Computed values

At the DFT-PBEsol level, Ru substituting for In in PtIn2 (Fm-3m) (1 in 16) shows a N(E) within ~0.4 eV of EF of 0.418 states/eV per atom.